{"compound": "FeCo8", "space_group": "I4/mmm", "system": "(100) surface, 14.8 Å film", "method": "DFT-PBEsol", "mean nearest-neighbor separation [Å]": 2.395, "vertical distance between the film's topmost and bottommost nuclei [Å]": 13.31, "shortest interatomic distance d_min [Å]": 2.329}
{"compound": "Ca3Au2AgIn3 (10-10)", "space_group": "P-62m", "system": "20.5 Å thick layer", "method": "DFT-r2SCAN", "mean nearest-neighbor separation [Å]": 2.942, "vertical distance between the film's topmost and bottommost nuclei [Å]": 19.11, "shortest interatomic distance d_min [Å]": 2.856}
{"compound": "RhPt2Bi4", "system": "film with its surfaces parallel to the (001) planes, approximately 12 Å thick, indexed in the ordered unit cell, with Sb on the outermost Bi sites", "method": "DFT-PBEsol", "mean nearest-neighbor separation [Å]": 2.654, "thickness between the outermost atoms [Å]": 11.02, "d_NN between a substituted site and the rest of the film [Å]": 2.559}
{"compound": "AuCuGa2O4 (11-20)", "space_group": "P-6m2", "system": "4.5 Å thick layer", "method": "DFT-r2SCAN", "mean nearest-neighbor separation [Å]": 1.869, "vertical distance between the film's topmost and bottommost nuclei [Å]": 3.077, "shortest interatomic distance d_min [Å]": 1.815}
{"compound": "W2RuNi2Si4 (11-20)", "space_group": "P3m1", "system": "7.8 Å thick layer", "method": "DFT-r2SCAN", "mean nearest-neighbor separation [Å]": 2.365, "vertical distance between the film's topmost and bottommost nuclei [Å]": 6.170, "shortest interatomic distance d_min [Å]": 2.282}
{"compound": "Zr2VTe6", "space_group": "C2/m", "system": "2D sheet, 2-layer stack", "method": "r2SCAN+D3(BJ)", "mean nearest-neighbor separation [Å]": 2.814, "thickness between the outermost atoms [Å]": 10.39, "mean interlayer spacing ⟨d⟩ [Å]": 6.743}
{"compound": "Ba2Pd6AlSb (11-20)", "space_group": "R-3m", "system": "6.8 Å thick layer", "method": "DFT-r2SCAN", "mean nearest-neighbor separation [Å]": 2.644, "shortest interatomic distance d_min [Å]": 2.483}
{"compound": "Ga3PSb2 (11-20)", "space_group": "P3m1", "system": "8.3 Å thick layer", "method": "DFT-PBEsol", "mean nearest-neighbor separation [Å]": 2.489, "vertical distance between the film's topmost and bottommost nuclei [Å]": 7.166, "shortest interatomic distance d_min [Å]": 2.321}
{"compound": "Sc3Ru2Ir", "system": "film with its surfaces parallel to the (10-10) planes, thickness ≈ 8 Å, indexed as {211} in the underlying cubic cell, Rh substituted for the outermost Ir", "method": "DFT-PBEsol", "mean nearest-neighbor separation [Å]": 2.630, "thickness between the outermost atoms [Å]": 6.384, "d_NN between a substituted site and the rest of the film [Å]": 2.555}
{"compound": "Fe13Si2 (100)", "space_group": "C2/m", "system": "11.3 Å thick layer", "method": "DFT-PBEsol", "mean nearest-neighbor separation [Å]": 2.360, "vertical distance between the film's topmost and bottommost nuclei [Å]": 10.62, "shortest interatomic distance d_min [Å]": 2.268}
{"compound": "SrRuZnP (101)", "space_group": "P4/nmm", "system": "11.1 Å thick layer", "method": "DFT-r2SCAN", "mean nearest-neighbor separation [Å]": 2.568, "vertical distance between the film's topmost and bottommost nuclei [Å]": 10.20, "shortest interatomic distance d_min [Å]": 2.273}
{"compound": "RbK4F5", "system": "film with its surfaces parallel to the (110) planes, thickness ≈ 11 Å, indexed as {321} in the underlying cubic cell, Na substituted for the outermost K", "method": "DFT-PBEsol", "mean nearest-neighbor separation [Å]": 2.438, "thickness between the outermost atoms [Å]": 9.610, "d_NN between a substituted site and the rest of the film [Å]": 2.090}